Computed values

Within r2SCAN, Ru5ZnAl6 in Immm is found to have a real part ε1 of the complex permittivity for 633 nm light of 2.4 and an ε2 at 633 nm of 18.

Ba₅AgAu₂ in I4/mcm, tetragonal was studied in r2SCAN, where its DOS(EF) (with SOC) equals 0.83 per eV per atom.

Within r2SCAN, Sc₃Ag₂ in I4/mmm, tetragonal is found to have a n(Sc 3d) per atom summed over filled states of 1.9, an occupied Sc 3d band center relative to the Fermi level of -1.35 eV, a n(Ag 4d) per atom summed over filled states of 9.7 and an occupied Ag 4d band center relative to the Fermi level of -5.34 eV.

Within HSE06, C16H14MnN8 in P21/c is found to have a theoretical electronic band gap of 3.9 eV.

Mg₃AuIn in Pm3̄m, cubic was studied in r2SCAN, where its modulus of rigidity (G) equals 22.4 GPa, its Young's modulus (Y) equals 59.9 GPa, its Poisson's coefficient ν equals 0.34, its crystallographic density Dx equals 6.23 g/cm³, its K equals 61.3 GPa and its universal anisotropy index A^U equals 2.6.

Within r2SCAN, ScSbO₃ in R3m, rhombohedral is found to have an effective mass of conduction electrons within the a–b plane of 0.59 m0 and an electron effective mass along the c axis of 0.73 m0.

K₄Au₂IBr in P2/m, monoclinic was studied in r2SCAN+rVV10, where its Vzz(I) equals 2.15 ×10²¹ V/m², its I quadrupolar asymmetry parameter ηQ equals 0.98, its magnitude of e²qQ/h at the I site equals 35.8 MHz, its highest nuclear quadrupole resonance frequency of iodine equals 9.51 MHz, its Vzz(Br) equals 1.48 ×10²¹ V/m² and its Br quadrupolar asymmetry parameter ηQ equals 0.96.

SrGeF₄ in P4/nmm, tetragonal was studied in r2SCAN+rVV10, where its average electron effective mass equals 0.80 m0.